Calculated properties

| Formula | Space group | System | Theory | Remark | Calculated minimum direct energy gap [eV] | experiment |
|---|---|---|---|---|---|---|
| rhombohedral BiSbTe$_3$ | R3m | - | PBE | doubtful: the gap is so narrow that the bands may be crossed or inverted | 0.096 | - |
| nantokite (CuCl) | - | uniaxial [001] strain of +1% | PBE+D4 | - | 0.525 | unstrained CuCl (F-43m): band gap = 3.4 eV |
| WGe3O8 | C2 | - | HSEsol | - | 2.443 | - |
| GeSSe | - | 2D slab, under an in-plane biaxial strain of +3% | HSE06 | - | 1.488 | - |